| crystal | symmetry | system | functional | remark | lattice thermal conductivity at 300 K (with only the defect's force-constant change) [W/(m K)] |
|---|---|---|---|---|---|
| cubic BN | F-43m | arsenic substituting for nitrogen, charge +2, no free-carrier scattering, 1e20 defects/cm³ | HSE06 (partly with r²SCAN force constants) + T-matrix and Boltzmann transport | the same calculation in r2SCAN missed its lab check on dopants that give free carriers; the defect's scattering is probably a little low; rough, as its electronic state depends on the k-points; the force constants are rough | 354 |